Computed values

According to r2SCAN meta-GGA, a $\mathrm{V_{In}}^{0}$ center in tetragonal In$_2$Sc$_2$La$_2$O (space group I4/mmm) (35-atom supercell, referenced to the pure elements) has an energy of formation of 3.13 eV.

According to r²SCAN+D3(BJ)-ATM, a neutral Pd-on-Se antisite in Pd8Zn2Se (space group P4/mmm) (44-atom cell, from the pure elements) has an energy of formation of 2.55 eV.

At the r2SCAN meta-GGA level, a $\mathrm{Ag_{Si}}^{0}$ center in trigonal La$_2$Ag$_2$SiSn (space group P3m1) (24-atom supercell, referenced to the pure elements) (remark: doubtful: it includes the strain energy of another functional's geometry) shows an energy of formation of 1.20 eV.

According to AM05, a $\mathrm{Te_{Se}}^{0}$ center (next to 4 Zn) in triclinic Zn$_5$Hg$_2$Se$_2$Te$_5$ (space group P1) (28-atom supercell, referenced to the pure elements) (remark: doubtful: it includes the strain energy of another functional's geometry) has an energy of formation of 0.35 eV.